compound, symmetry, case, functional, remark, result
β-trisilicon tetranitride, No. 176, "Mg_{Si} defect, charge-neutral, N↑ − N↓ = 2", HSE, its small supercell probably lowers the symmetry, magnesium–nitrogen distance for the 2 closest nitrogen neighbors 1.91 Å; Mg–N distance (3rd nearest N atom) 1.97 Å; 4th shortest Mg–N interatomic distance 2.01 Å
hexagonal indium(III) nitride, -, "Mg_{In} defect, charge state -1", GGA-PBEsol, -, magnesium–nitrogen distance for the 4 closest nitrogen neighbors 2.10 Å